zirconium tungsten oxide (ZrWO4) [I4_1/amd] | r²SCAN+rVV10 | ΔEf -2.7 eV/atom
zirconium platinum germanide (ZrPtGe) [P6_3mc] | SevenNet-0 (machine-learned potential) | ΔEf -1.0 eV/atom
GaAlBAs3 [Pm] | DFT-PBEsol | ΔEf -0.1 eV/atom
scandium nickel platinum selenide (Sc4NiPt3Se14) [R-3m] | mBEEF (remark: doubtful: it includes the strain energy of another functional's geometry) | ΔEf -0.9 eV/atom
intermetallic Rb5CuBi2 [R-3m] | DFT (r2SCAN) | ΔEf -0.4 eV/atom
thallium copper hafnium selenide (Tl2Cu2HfSe4) [C2/m] | DFT (r2SCAN) | ΔEf -0.8 eV/atom
intermetallic RhNi4 [I4/mmm] | hybrid DFT (HSE06) (remark: doubtful: it includes the strain energy of another functional's geometry) | ΔEf 0.0 eV/atom
zirconium molybdenum nitride (ZrMoN) [P4/nmm] | DFT (r2SCAN) | ΔEf -1.3 eV/atom
hafnium titanium nickel silicide (HfTi3Ni4Si4) [P-43m] | DFT-PBEsol | ΔEf -0.8 eV/atom
intermetallic FeCoNi3 [Cm] | WC (remark: doubtful: it includes the strain energy of another functional's geometry) | ΔEf 0.0 eV/atom
PtSeO3 [P21/m] | mBEEF (remark: doubtful: it includes the strain energy of another functional's geometry) | ΔEf -0.6 eV/atom
RhAsS [P2_13] | PET-OMat-S (machine-learned potential) | ΔEf -0.6 eV/atom
Zn4Ni4Co4Zr3Hf [P-43m] | MS-B86bl (remark: doubtful: it includes the strain energy of another functional's geometry) | ΔEf -0.3 eV/atom
MgCd2Y3Cu3 [Amm2] | DFT (r2SCAN) | ΔEf -0.3 eV/atom
cesium nickel hydride (Cs2NiH4) [I4/mmm] | DFT-PBEsol | ΔEf -0.2 eV/atom
intermetallic La2Ni [C2/m] | TM (remark: doubtful: it includes the strain energy of another functional's geometry) | ΔEf -0.1 eV/atom